According to the free ion's multiplets, TbSnO3Cl (space group C2/m) has a theoretical free-ion effective moment per f ion at room temperature of 9.7 Bohr magnetons.